MgY3GaSi (I4/mmm); PET-OMAD-S (machine-learned potential); Hill shear modulus 20.50 GPa; polycrystalline Young's modulus (Hill) 54.88 GPa; highest Γ-point phonon frequency of the simulation cell 259.1 cm-1; MgY3Ga2–MgY3Si2 mixing energy (P4/mmm endmembers as reference) -13.67 meV per atom; Poisson's ratio (Hill) 0.339; longitudinal wave speed c_L in a polycrystal 4.234 km/s
Al3BP2As2 (Pmm2); PET-OMAD-S (machine-learned potential); Hill shear modulus 46.50 GPa; polycrystalline Young's modulus (Hill) 118.3 GPa; Poisson's ratio (Hill) 0.272; calculated Vickers hardness (empirical relation) 7.021 GPa; longitudinal wave speed c_L in a polycrystal 6.721 km/s; S-wave velocity of the polycrystalline material 3.761 km/s
LuBiO4 (C2/c); SevenNet-l3i5 (machine-learned potential); Hill shear modulus 50.49 GPa; polycrystalline Young's modulus (Hill) 132.0 GPa; Poisson's ratio (Hill) 0.307; longitudinal wave speed c_L in a polycrystal 4.364 km/s; S-wave velocity of the polycrystalline material 2.303 km/s; Debye characteristic temperature from elastic data 325.8 K
InSeO3F (P2_1/m); SevenNet-l3i5 (machine-learned potential) (remark: doubtful: the cell is unstable against strain in DFT); Hill shear modulus 20.25 GPa; polycrystalline Young's modulus (Hill) 55.37 GPa; Poisson's ratio (Hill) 0.367; longitudinal wave speed c_L in a polycrystal 4.595 km/s; S-wave velocity of the polycrystalline material 2.104 km/s; Debye characteristic temperature from elastic data 281.4 K